indium monophosphide (InP), In_P defect, charge -2
functional: r²SCAN
remark: such values missed their lab check, which had only other elements; one k-point can split like atoms by about 0.3 eV
initial-state In 3d binding-energy shift from the perfect crystal (one atom 0.0 Å from the defect's centre): -2.31 eV
initial-state In 3d binding-energy shift from the perfect crystal (mean over 4 atoms 2.6 Å from the defect's centre): -1.18 eV
initial-state P 2p binding-energy shift from the perfect crystal (mean over 3 atoms 4.2 Å from the defect's centre): -0.54 eV
initial-state P 2p binding-energy shift from the perfect crystal (mean over 8 atoms 4.3 Å from the defect's centre): -0.55 eV